Formula	Space group	System	Theory	Result
lanthanum tantalate (LaTaO4)	#14	-	r2SCAN	theoretical gap's slope with the logarithm of the volume -0.21 eV; gap's slope with pressure 1.6 meV per GPa; theoretical least direct gap's slope with the logarithm of the volume -0.16 eV
normal spinel magnesium indium oxide	-	-	r2SCAN	magnetic moment 0.00 μB/atom
ZnAl4	#87	spin-orbit: if heavy	r2SCAN	resistivity at 300 K of a square wire 8 nm wide in r2SCAN, with any correction for spin-orbit coupling 9.7 μΩ cm
TiVB4	#191	-	r2SCAN	resistivity at 300 K of a square wire 8 nm wide in r2SCAN 21.4 μΩ cm